r2SCAN+rVV10 with HSE06 band edges predicts that the cubic Ag(111)/hexagonal K₃Sb(0001) interface (remark: this method failed a lab check: a barrier's change between two metals on one substrate) has an n-type Schottky barrier of 0.235 eV and a p-type Schottky barrier of 0.633 eV.
r2SCAN+rVV10 with HSE06 band edges predicts that 1L-ScOBr/1L-GeS has a CBO (ScOBr − GeS) of -0.223 eV.
HSE06 + SOC predicts that Al0.3125Ga0.6875As0.5P0.5/In0.125Ga0.875As0.8125P0.1875 on GaAs(001) has a CBO (In₀.₁₂₅Ga₀.₈₇₅As₀.₈₁₂₅P₀.₁₈₇₅ − Al₀.₃₁₂₅Ga₀.₆₈₇₅As₀.₅P₀.₅) of -0.246 eV, a VBO (Al₀.₃₁₂₅Ga₀.₆₈₇₅As₀.₅P₀.₅ − In₀.₁₂₅Ga₀.₈₇₅As₀.₈₁₂₅P₀.₁₈₇₅) of -0.288 eV, a calculated bandgap of Al₀.₃₁₂₅Ga₀.₆₈₇₅As₀.₅P₀.₅ of 1.84 eV and a calculated bandgap of In₀.₁₂₅Ga₀.₈₇₅As₀.₈₁₂₅P₀.₁₈₇₅ of 1.30 eV.
r2SCAN+rVV10 with HSE06 band edges predicts that orthorhombic AlInN₂(010) [wurtzite (10-10)] on rhombohedral BaSnF₆(112̄0) has a VBO (AlInN₂ − BaSnF₆) of 5.24 eV and a CBO (AlInN₂ − BaSnF₆) of 0.00354 eV.